Simulation summary

Task: estimate the rev-vdW-DF2 result for the reaction MoCl5* + H* → MoCl4* + HCl* on Mo(110) (remark: this method puts whole depositions too far uphill).
Answer: reaction energy (each species adsorbed separately) 1.13 eV

Task: estimate the RPBE//r2SCAN+rVV10 result for AlN(10-10), with one OH on each top Al and one H on each top N, after adsorbing 4.3 HCl per nm² (simulation cell with a 0.93 nm² cross-section parallel to the surface) (remark: a rebuilt layer, which a real surface needn't reach; the starting surface has a lower form).
Answer: shift of the vacuum level from the unmodified surface (against the potential deep in the slab) 1.66 eV

Q: What does PBEsol + non-self-consistent spin-orbit coupling on rescaled r2SCAN geometries give for an unsupported (111) film with a thickness of 0.43 nm, made of IrAl (space group Pm3̄m, #221) (5 atomic layers, Al-terminated on both sides, T = 300 K, transport along [101̄]) (remark: not checked against measurements; very sensitive to the Fermi level)?
A: The ballistic conductance per width is 4.10 G₀/nm, the ballistic conductance per cross-sectional area is 0.737 ×10¹⁵ S/m², the ratio to the bulk's ballistic conductance per area is 2.40 and the ratio to the bulk's conductivity (at the same constant relaxation time) is 1.46.

Q: What does LAK on r2SCAN geometries give for an H atom (neighbours In at 1.87 Å (which has 5 O), In at 2.00 Å (5 O); nearest O at 2.47 and 2.51 Å) at interstitial H (charge -1; as H on metal; nearest metals In at 1.9 Å, In at 2.0 Å, Ga at 2.8 Å, Ga at 3.0 Å and In at 3.5 Å) in amorphous indium gallium zinc oxide with an atomic ratio of In:Ga:Zn = 3:2:1 (remark: such values missed their lab check, which had only other elements; a learned potential made the glass; the structure isn't a minimum in HSE06; usually not the lowest form at this charge)?
A: The quadrupole coupling C_Q of ²H is 0.039 MHz and the field-gradient asymmetry η is 0.74.

Task: estimate the ωB97M-V/SMD//B3LYP-D4 result for the fifth transition state in the aqueous cleavage of the Si-N bond of Si(NH2)F2-N(SiH3)2 (a cluster model of silicon nitride) by OH⁻ (3 further explicit waters, etchant at 1 mol/L, associative path; at this point: Si-N breaks).
Answer: Si-N Wiberg bond order (bond to the leaving group) 0.19, intrinsic atomic orbital charge on the central Si 1.90 e and intrinsic atomic orbital charge on the leaving N -1.16 e

Q: What does r2SCAN+rVV10 give for an inhibitor layer of butyl(dimethylamino)dimethylsilane (bound by SiMe2(nBu)(NMe2) → SiC8H20N* + ½ H2) on bare TiN(100) (1.78 nm² cell, 0.6 molecules per nm²) (remark: this layer may not form)?
A: The mean length of the C-Ti bonds to the surface is 2.21 Å, the mean length of the N-Ti bonds to the surface is 2.42 Å, the mean Bader charge of a molecule's largest adsorbed fragment is -0.64 e and the change in the cell's dipole moment from the uninhibited surface (positive if its positive end points outward) is 0.13 e Å.

Task: estimate the DD-RSH-CAM result for a phosphorus dopant on an oxygen site (P(O)) in sapphire (Al₂O₃) (remark: this method missed its lab check on levels).
Answer: emission width at 300 K (hole capture at charge -1) 0.80 eV

Q: What does LAK on r2SCAN geometries give for a Ga atom (bonded to 4 O at 1.81 to 1.86 Å) in amorphous InGaO_x (In/Ga = 1/5) (quenched, defect-free, sample ID 1) (remark: such values missed their lab check; a learned potential made the glass)?
A: The quadrupole coupling C_Q of ⁷¹Ga is -19.2 MHz.

Task: estimate the r2SCAN+rVV10 result for TiF₄ adsorbed on the α-cristobalite SiO₂ (101) surface (4.9 single silanols nm⁻²) (molecular adsorption, coverage 0.61 nm⁻²) (remark: this method missed its lab check).
Answer: adsorption energy (negative if bound) -1.09 eV

Task: estimate the r2SCAN meta-GGA result for an O atom (bonded to 2 In, 1 Ga and 1 Zn; 3.52 Å from the defect) at interstitial H (charge +1; as a hydroxyl; nearest metals Zn at 2.5 Å, Zn at 2.5 Å, In at 2.7 Å, Zn at 2.7 Å and In at 3.0 Å) in amorphous indium gallium zinc oxide with an atomic ratio of In:Ga:Zn = 2:1:3 (remark: not checked against measurements; a learned potential made the glass; without the cell's charged background, about 0.2 eV higher per unit of positive charge; with the core hole its sign may differ).
Answer: initial-state O 1s binding-energy shift (relative to its element's mean in the defect-free film) 0.19 eV and initial-state O 1s binding-energy shift (relative to the same atom without the defect) 0.04 eV

Q: What does r2SCAN meta-GGA give for F-43m 3C-SiC with Ga impurities filling 3.12% of the C sites (N_Ga = 1.5×10²¹ cm⁻³) (neutral dopants in a periodic supercell, undoped r2SCAN lattice parameters, without SOC) (remark: not checked against measurements)?
A: The shift on doping of the lowest level into which the conduction band edge splits (minority spin) is -0.117 eV, the spectral weight of the lowest level into which the conduction band edge splits (minority spin) is 31 %, the shift on doping of the second-lowest level into which the conduction band edge splits (minority spin) is 0.129 eV and the spectral weight of the second-lowest level into which the conduction band edge splits (minority spin) is 65 %.

Q: What does ωB97M-V//ωB97X-D3(BJ) give for the PdF₃⁻ + F dissociation channel of electron attachment to an isolated PdF₄ molecule (remark: not checked against measurements)?
A: The thermochemical threshold energy at 0 K is -3.36 eV.